Q: What does r2SCAN+rVV10 give for rhombohedral KMg(OH)3 (space group R3)?
A: The magnetic moment is 0.00 μB/atom.

Q: What does r2SCAN+U give for rhombohedral Na7Mn2Cl8F3 (space group R-3m)?
A: The magnetic moment is 0.00 μB/atom.

Q: What does r2SCAN+rVV10 give for orthorhombic GeTe (germanium telluride) (space group Pnma)?
A: The magnetic moment is 0.00 μB/atom.

Task: estimate the hybrid DFT (HSE06) result for cubic Lu2ZnO4 (space group Fd-3m).
Answer: magnetic moment 0.00 μB/atom

Q: What does r2SCAN+rVV10 give for tetragonal SiAs2 (silicon diarsenide) (space group P-421m)?
A: The magnetic moment is 0.00 μB/atom.

Q: What does DFT (PBE) give for rhombohedral MgSc3B2O4 (space group R3m)?
A: The magnetic moment is 0.00 μB/atom.

Q: What does r2SCAN+D4 give for tetragonal HfNBr (hafnium nitride bromide) (space group P4/nmm)?
A: The magnetic moment is 0.00 μB/atom.

Q: What does DFT (r2SCAN) give for tetragonal Na2C2 (sodium carbide) (space group I41/amd)?
A: The magnetic moment is 0.00 μB/atom.

Q: What does DFT (PBE) give for trigonal NaLiV2Cl6 (space group P312)?
A: The magnetic moment is 0.00 μB/atom.

Q: What does r2SCAN+rVV10 give for triclinic RbNaPb2Se3 (space group P1)?
A: The magnetic moment is 0.00 μB/atom.

Task: estimate the r2SCAN+rVV10 result for RbOsO2F2 (space group P4/mmm).
Answer: magnetic moment 0.00 μB/atom

Task: estimate the DFT (r2SCAN) result for Ta2CrCAs (space group Cmcm).
Answer: magnetic moment 0.00 μB/atom

Q: What does DFT (r2SCAN) give for K5TlP2S (space group Imm2)?
A: The magnetic moment is 0.00 μB/atom.

Q: What does r2SCAN+rVV10 give for tetragonal TlAlI4 (space group I-4)?
A: The magnetic moment is 0.00 μB/atom.

Q: What does DFT (r2SCAN) give for tetragonal Sc2Cu2In (space group P4/mbm)?
A: The magnetic moment is 0.00 μB/atom.

Task: estimate the DFT (r2SCAN) result for tetragonal ScCr2 (space group I4122).
Answer: magnetic moment 0.00 μB/atom

Q: What does DFT (r2SCAN) give for monoclinic Mn3Ga2O8 (space group C2/m)?
A: The magnetic moment is 0.00 μB/atom.

Task: estimate the DFT (PBE) result for Na3TaO4 (space group P2/c).
Answer: magnetic moment 0.00 μB/atom

Task: estimate the DFT (r2SCAN) result for triclinic Fe2CrSe4 (space group P-1).
Answer: magnetic moment 0.00 μB/atom

Q: What does DFT (r2SCAN) give for orthorhombic LaZnGa (space group Pnma)?
A: The magnetic moment is 0.00 μB/atom.

Q: What does DFT (r2SCAN) give for monoclinic Ba4Mn2Fe2O9 (space group C2)?
A: The magnetic moment is 0.00 μB/atom.

Task: estimate the DFT (PBEsol) result for Ti4CoNi5Sn4 (space group I-42m).
Answer: magnetic moment 0.00 μB/atom

Q: What does hybrid DFT (HSE06) give for orthorhombic Li4Ca2CuN3 (space group Cmmm)?
A: The magnetic moment is 0.00 μB/atom.

Task: estimate the DFT (r2SCAN) result for Heusler Pd2HfIn.
Answer: magnetic moment 0.00 μB/atom